MoOCl4* dissociation into MoOCl3* and Cl* on Si-terminated Mo3Si(110) with 17.7 preadsorbed Mo atoms per nm² (lateral cell area: 1.35 nm²) was studied in optB88-vdW//rev-vdW-DF2 (remark: the same calculation in rev-vdW-DF2 missed its lab check on clean surfaces' barriers; an adsorbed state may be short-lived; it may split as it lands), where its activation barrier relative to the adsorbed reactant equals 0.26 eV.

the aqueous cleavage of the Si-Ge bond of SiH(OH)2-GeH3 (a cluster model of SiGe) by water (helped by H3PO4) (3 further explicit waters, etchant at 1 mol/L, associative path) was studied in LC-ωPBE-D3(BJ)/SMD//B3LYP-D4 (remark: this method missed its lab check; in ωB97M-V/SMD it lies below a neighboring minimum, so is no barrier from that side), where its first transition-state free energy with respect to infinitely separated reactants (silicon–oxygen bond formation and hydrogen transfer, 25 °C) equals 77.4 kJ/mol and its Gibbs free energy of TS3 (H transfer) relative to the separated reactants at 25 °C equals 69.6 kJ/mol.

Antisite Se on the Zn sublattice (Se_Zn) in zinc blende ZnSe (space group F-43m, #216) (net magnetization 0 μB (q = 0), 1 μB (q = -1)) was studied in HSE, where its acceptor ionization energy (0/−1) equals 1.89 eV and its (0/−1) thermodynamic transition level below the conduction band edge equals 0.53 eV.

B-site Ni (Ni_B) in cubic boron arsenide (net magnetization 2 μB (q = -1), 1 μB (q = -2)) was studied in DD-r2SCAN (remark: such values missed their lab check), where its Franck–Condon relaxation energy in charge state -1 after a vertical transition from charge state -2 equals 0.16 eV, its Huang–Rhys factor in charge state -1, starting from the geometry of charge state -2 equals 7.7, its effective phonon frequency ħΩ for charge state -1 in the -1/-2 configuration coordinate diagram equals 21 meV, its Franck–Condon relaxation energy in charge state -2 after a vertical transition from charge state -1 equals 0.14 eV, its Huang–Rhys factor in charge state -2, starting from the geometry of charge state -1 equals 7.0 and its effective phonon frequency ħΩ for charge state -2 in the -1/-2 configuration coordinate diagram equals 20 meV.